Computed values

the gas-phase transition state leading from HfCl4 + Si(NH2)(OSiH3)3 to Hf(NH2)Cl3 + SiCl(OSiH3)3 (singlet path; second reactant: a molecular model of an amino group on oxide; surface modeled: silicon oxynitride) was studied in ωB97X-D3(BJ) (remark: another of the model's groups binds in the highest saddle, which may lie too low), where its breaking hafnium–chlorine bond distance equals 2.69 Å, its Mayer bond index of the breaking Hf···Cl bond equals 0.45, its breaking silicon–nitrogen bond distance equals 1.89 Å, its Mayer bond index of the breaking Si···N bond equals 0.93, its forming Hf–N bond length equals 2.25 Å and its Mayer bond order (MBO) of the Hf–N bond being formed equals 0.57.
gaseous Cu(OMe)2 (name: dimethoxocopper) was studied in ωB97M-V//ωB97X-D3(BJ) (remark: not checked against measurements; spin-contaminated), where its ionization energy without geometry relaxation equals 8.97 eV.
Within rev-vdW-DF2, adsorbed HCl on Al-terminated RuAl(100) (remark: this method missed its lab check) is found to have an E_ads (negative if bound) of -0.30 eV.
P on Te's site in free-standing monolayer GaTe was studied in dielectric-dependent range-separated hybrid r2SCAN, where its lowest-energy charge state for a mid-gap Fermi level equals -1 e, its maximum stable defect charge q_max equals 1 e and its most negative thermodynamically stable charge equals -1 e.
Within r2SCAN+rVV10//rev-vdW-DF2, MeCpH adsorbed on Sc/Si-terminated ScSi(010) (axes c < a < b) (MeCpH: 1-methylcyclopentadiene) (remark: the same calculation in rev-vdW-DF2 missed its lab check) is found to have an E_ads (negative if bound) of -1.57 eV and an energy of formation from CH4(g) and H2(g) of 5.74 eV.
magnesium- and hafnium-codoped wurtzite AlN, with 12.5% and 12.5% of cation sites occupied, respectively (stress-free, one quasi-random Al36Mg6Hf6N48 cell) was studied in DFT-LDA, where its stiffened longitudinal acoustic velocity along c equals 8.05 km s⁻¹.
Within r2SCAN meta-GGA, a nearest-neighbor V(Zr)–V(O) pair in ordered Hf0.5Zr0.5O2 [Pc] (polar orthorhombic phase, Hf and Zr in alternate (001) planes, charge -2, on the O site with 2 Zr at 2.04 to 2.16 Å and 1 Hf at 2.13 Å) is found to have a Bader charge on a single Zr atom at 3.1 Å from the defect centre of 2.62 e, a mean QTAIM charge q(O) of 2 atoms 3.1 Å from the centre of the defect of -1.31 e, a Bader charge on a single O atom at 3.2 Å from the defect centre of -1.37 e, a Bader charge on a single O atom at 3.3 Å from the defect centre of -1.35 e, a Bader charge on a single O atom at 3.4 Å from the defect centre, the lower of 2 distinct values there of -1.34 e and a Bader charge of one O atom 3.4 Å from the defect center (higher value of the 2 types at that distance) of -1.27 e.
Within ωB97X-D3(BJ), gaseous AsEt3 (name: triethylarsine) is found to have an As–C distance (center to ligand) of 1.964 Å and a C–As–C interatomic angle of 97 °.
Within ωB97M-V//ωB97X-D3(BJ), the gas-phase dissociation IrBr2⁺ → IrBr⁺ + Br (remark: not checked against measurements; a ground state's spin is unsure) is found to have a dissociation energy D_0 of 2.42 eV.
A P(i) center in IrAl [Pm-3m] (most stable site, P next to 2 Al and 4 Ir, P taken from P2 gas) was studied in r2SCAN meta-GGA (remark: not checked against measurements; the real crystal is probably full of vacancies, unlike this ideal one; the small cell strains the interstitial, raising its energy), where its dissolution energy neglecting zero-point vibrations equals 6.02 eV and its zero-point-corrected energy of solution ΔE_sol equals 6.08 eV.
Within scalar-relativistic r2SCAN, an isolated pair of neutral In and Tl atoms (lowest electronic state found, positive if the Tl end is positive) is found to have an electric dipole moment at an internuclear distance of 0.9 Å of -0.25 D, an electric dipole moment at an internuclear distance of 1 Å of 0.42 D, an electric dipole moment at an internuclear distance of 1.1 Å of 0.62 D, an electric dipole moment at an internuclear distance of 1.2 Å of -0.22 D, an electric dipole moment at an internuclear distance of 1.3 Å of -0.02 D and an electric dipole moment at an internuclear distance of 1.4 Å of 0.16 D.
Within rev-vdW-DF2, BH* + * → B* + H* on Ru(10-15), with * a surface site (remark: this method missed its lab check) is found to have an activation barrier relative to the adsorbed reactant of 0.17 eV.
The reaction CF3C2H4SH → C3H4F3S* + H* (by C-H scission) on bare (110) face of tungsten (1.13 nm² cell) was studied in r2SCAN+rVV10 (remark: this method missed its lab check on barriers), where its activation energy from the adsorbed state equals 0.60 eV and its transition-state energy relative to the separated reactants equals -1.40 eV.
Within LAK on r2SCAN geometries, an O atom (bonded to 3 Ga and 1 Zn at 1.86 to 2.09 Å) in amorphous In-Ga-Zn oxide (In:Ga:Zn = 1:3:2) (defect-free, quenched sample 5) (remark: such values missed their lab check; a learned potential made the glass) is found to have an electric quadrupole coupling constant C_Q of the O-17 nucleus of 1.93 MHz.
one Al atom on free-standing graphene with a single C vacancy, at 6% biaxial tension was studied in rev-vdW-DF2 on r2SCAN+rVV10 geometries (remark: the same calculation in r2SCAN+rVV10 missed its lab check), where its Eb at the lowest-energy site, relative to the free atom (positive = bound) equals 7.78 eV and its energy at the most stable site relative to an adatom on the pristine sheet equals -6.19 eV.
Within transition-state theory on HSE06-D3(BJ)//r2SCAN+rVV10, HfCl4 adsorbed on a full inhibitor layer of bis(dimethylamino)dimethylsilane (bound by SiMe2(NMe2)2 + H* → SiC4H12N* + C2H7N; 2.0 per nm²), less one molecule per cell, on amorphous TiO2 surface with an OH density of 4.1 nm⁻² (1.46 nm² cell, gas at 10 Pa) (remark: not checked against measurements; one patch of a glass that a learned potential made; with estimated vibrations) is found to have a log10 of the equilibrium fractional coverage by the intact molecule at 250 °C, ignoring reactions of 0.0.
Within r2SCAN+rVV10 with PBEsol's Born charges and ε∞, BaTiO3 perovskite with 1 Ba on Ti sites and 1 oxygen vacancy per 8 f.u. (lowest arrangement found, stress-free, space group Cm, pseudocubic axes a ≤ b ≤ c, single domain at 0 K and fixed strain) (remark: this method missed its lab check; a very soft mode makes the permittivity uncertain along one axis; the cell is polar, so this may be a frozen ferroelectric's response) is found to have a lowest principal static dielectric constant of 17.6, an intermediate principal static relative permittivity of 54.9 and a static dielectric constant εs (largest principal component) of 82.6.
vasilite (Pd16S7) (r2SCAN structure) was studied in HSE06 hybrid DFT, where its G/A (ballistic) across (001) equals 0.236 ×10¹⁵ S/m², its G/A (ballistic) across (110) equals 0.248 ×10¹⁵ S/m² and its G/A (ballistic) across (111) equals 0.255 ×10¹⁵ S/m².
Within rev-vdW-DF2 with HSE06 band edges, vanadium (V, which isn't a vacancy) on In's site in bixbyite In2O3 [Ia-3] (on the 24d site with 6 O neighbours at a mean 2.19 Å, with the pure elements as reservoirs) (remark: not checked against measurements) is found to have an E_form (EF at midgap) of -3.98 eV and a defect charge state q (EF at midgap) of 2 e.
Within scalar-relativistic LDA, a pair of neutral Bi atoms in vacuum (lowest electronic state found, relative to the separate atoms) (remark: not checked against measurements; lacks spin-orbit coupling, which matters here) is found to have an interaction energy at a separation of 1.2 Å of 189.2 eV, an interaction energy at a separation of 1.3 Å of 123.0 eV, an interaction energy at a separation of 1.4 Å of 80.30 eV, an interaction energy at a separation of 1.5 Å of 52.39 eV, an interaction energy at a separation of 1.6 Å of 33.82 eV and an interaction energy at a separation of 1.8 Å of 12.76 eV.
An O(i) center in A-lanthanum(III) oxide (charge +1, spin 1/2, about Ci symmetry, nucleus: La with 7 O at 2.37 to 2.75 Å, 4.11 Å from the atom with the most spin, mean of 2 alike) was studied in PBEsol on HSE06 geometries (remark: this charge is never the stable one), where its net unpaired spin inside the atomic Voronoi polyhedron equals 0.001 electrons.
Within rev-vdW-DF2, the reaction Ti(CH3CH(CH2)CH3)CpCl2* → Ti(CH3C(CH2)CH3)CpCl2* + H* on Al-terminated γ-TiAl(110) (remark: this method puts whole depositions too far uphill) is found to have a reaction energy relative to isolated adsorbed species, without coadsorbate interactions of 0.25 eV.
A W(i) center in GaN (gallium(III) nitride) (charge +3, spin 1/2, about Cs symmetry, nucleus: Ga with 4 N at 1.90 to 1.97 Å, 2.95 Å from the atom with the most spin, mean of 2 alike) was studied in DD-PBE0 on HSE06 geometries (remark: the isotropic part lacks core polarization), where its ⁶⁹Ga isotropic hyperfine coupling equals 115 MHz and its Ga-69 dipolar hyperfine constant A_dip (A∥ = A_iso + 2A_dip) equals 4.32 MHz.
Within r2SCAN meta-GGA, the bcc Mo Σ11 (113)[1-10] symmetric tilt grain boundary containing Nb (one solute atom per 0.99 nm²) (remark: not checked against measurements) is found to have a surface segregation energy from a substitutional site in bulk Mo, solute at its most stable site on either fracture surface (negative if bound) of -0.12 eV.
the gas-phase dissociative electron attachment e⁻ + ReO(NMe2) → ReO⁻ + NMe2 was studied in CCSD(T)//ωB97X-D3(BJ) (remark: not checked against measurements; some of this molecule's thresholds have a large triples correction), where its thermochemical threshold Eth(0 K) equals 2.36 eV.
Within r2SCAN meta-GGA, N at the Σ13 (431)[-111] symmetric tilt grain boundary in fcc Cu (1.02 solute atoms per nm²) (remark: this method missed its lab check) is found to have a min. E_seg, E(most stable segregation site) − E(most stable site in bulk Cu) of -0.76 eV.
Within r2SCAN meta-GGA, wurtzite Al0.75Sc0.25N with 2.08% Lu on the cation sublattice (stress-free, one quasi-random Al35Sc12LuN48 cell, single domain) (remark: not checked against measurements) is found to have an e33 of 2.16 C/m2, an e31 of -0.68 C/m2, an e15 of -0.27 C/m2 and an e31,f of -1.79 C/m2.
the dissociation of an isolated TaOF3 molecule into TaOF2 and F⁻ upon capture of a free electron was studied in B2GP-PLYP-D3(BJ)//ωB97X-D3(BJ) (remark: not checked against measurements), where its thermochemical threshold Eth(0 K) equals 3.18 eV.
Within RPBE//rev-vdW-DF2, cyclo[C(CCH3)CCHCHCH](ads) → cyclo[C(CCH2)CCHCHCH](ads) + H(ads) over Si-terminated NiSi2 (111) is found to have an activation barrier relative to the adsorbed reactant of 1.28 eV.
a free pair of neutral boron and niobium atoms (lowest electronic state found, relative to the separate atoms) was studied in scalar-relativistic r2SCAN (remark: not checked against measurements), where its interaction energy at a separation of 0.4 Å equals 856.6 eV, its interaction energy at a separation of 0.45 Å equals 619.1 eV, its interaction energy at a separation of 0.5 Å equals 458.6 eV, its interaction energy at a separation of 0.6 Å equals 266.5 eV, its interaction energy at a separation of 0.7 Å equals 160.4 eV and its interaction energy at a separation of 0.8 Å equals 96.20 eV.
Within ωB97X-D3(BJ), the transition state of the gas-phase ligand exchange BBr3 + BH3 → BHBr2 + BH2Br (singlet path, step 2 of 2) is found to have a B–Br distance (bond broken in the reaction) of 2.92 Å, a MBO(B–Br) for the bond broken during the reaction of 0.12, a B–H distance (bond broken in the reaction) of 1.74 Å, a MBO(B–H) for the bond broken during the reaction of 0.18, a r_B–H (bond formed during the reaction) of 1.21 Å and a MBO of the B–H bond that forms in the reaction of 0.81.
SiH3Cl adsorbed on bare Si(100) in the p(2×2) buckled-dimer reconstruction (1.18 nm² cell, gas at 10 Pa) was studied in transition-state theory on HSE06-D3(BJ)//r2SCAN+rVV10 (remark: not checked against measurements), where its log10 of the equilibrium fractional coverage by the intact molecule at 250 °C, ignoring reactions equals -5.9.